Task: estimate the r2SCAN result for an In atom (neighbours O at 2.00, 2.06, 2.09 and 2.13 Å; nearest metal In at 3.26 Å; 2.4 Å from the defect) at an O vacancy (charge +2; the missing O was bonded to 3 In and 1 Ga; nearest metals In at 2.4 Å, In at 2.6 Å, Ga at 2.7 Å, In at 3.0 Å and Zn at 3.6 Å) in low-density amorphous structure of InGaZnO₄ at 4.75 grams per cubic centimetre (remark: not checked against measurements; a learned potential made the glass; the structure isn't a minimum in HSE06; includes a lasting rearrangement of the glass; without the cell's charged background, about 0.2 eV higher per unit of positive charge; with the core hole its sign may differ).
Answer: In 1s BE shift (initial state only) vs. mean In BE of the defect-free film 0.61 eV and initial-state indium 1s core-electron binding energy minus that of the same atom without the defect 0.54 eV

Task: estimate the HISS result for V_O defect in the interface region of a-HfO₂ on a-InGaZn₄O₇ (layer: amorphous HfO₂, distance from interface 2: 3.1 Å, bonded atoms: 3 Hf + 1 Zn) (remark: one site in one model; one charge is only metastable; a nearby site is lower; a lower state of another sort isn't counted; not converged with the cell's size; a lower structure may be missing; the same calculation in HSE06 missed its lab check).
Answer: (+2/+1) charge transition level above the VBM of amorphous InGaZn₄O₇ 4.54 eV and (+2/0) charge transition level above the VBM of amorphous InGaZn₄O₇ 4.39 eV

Q: What does r2SCAN give for Ga migration by the interstitial mechanism in 4H-SiC (P63mc) (path: the lowest for long-range travel within one plane, charge +1) (remark: a rival form or path lies close; it may have changed its form; not checked against measurements)?
A: The Em at -2% biaxial (001) in-plane strain is 1.796 eV.

Task: estimate the LAK on r2SCAN geometries result for an O atom (bonded to 3 In and 1 Zn; 3.79 Å from the defect) at interstitial H (charge +1; as a hydroxyl; nearest metals Zn at 2.3 Å, Zn at 2.5 Å, Zn at 2.5 Å, In at 2.6 Å and Ga at 2.7 Å) in amorphous In-Ga-Zn oxide (In:Ga:Zn = 1:1:4) (remark: such values missed their lab check; a learned potential made the glass).
Answer: electric quadrupole coupling constant C_Q of the O-17 nucleus -2.34 MHz